Simulation summary

According to PET-MAD-S 1.6 (machine-learned potential), SrYLuF8 [No. 15] has an isotropic aggregate V_S of 2.401 km/s and a θ_D from elastic constants of 341.8 K. According to DFT (LDA), ordered Sc0.25Al0.75N [No. 160] ((11-20) biaxial strain, ε = -0.75%) (remark: doubtful) has a conduction-band effective mass of 1.06 m0. According to DFT-HSE06, TaNbCo [No. 125] has a DOS within ~0.4 eV of E_F of 0.662 states/eV per atom. At the DFT-r2SCAN level, Fe3B [No. 121] (+3% biaxial (001) strain at constant perpendicular cell length) shows a theoretical energy band gap of 0.0 eV. At the DFT-PBEsol level, Cr2FeN [No. 194] shows a density ρ of 7.659 g/cm³, a mean nearest-neighbor separation of 2.075 Å, a lattice constant a of 2.612 Å, a lattice parameter c of 12.76 Å and a ⟨d_NN⟩ (Cr site, 3-fold coordination) of 1.941 Å. According to PET-OMat-S+D3(BJ) (machine-learned potential), Na2H11PO8 [No. 31] (uniaxial strain ∥ [100]: +3%, transverse dimensions constant) (remark: without LO-TO splitting) has a maximum zone-center phonon frequency (no LO-TO splitting) of 3503 cm-1. At the r²SCAN+D3(BJ) level, C46H44N6Se2 [No. 2] (remark: doubtful) shows a directional harmonic mean hole mass ⟨1/m_h*⟩⁻¹ of 0.905 m0. According to r²SCAN+D3(BJ)-ATM, C16F8I2 [No. 14] (under 2 GPa) has a theoretical smallest valence-to-conduction band gap at the same k-point of 2.189 eV.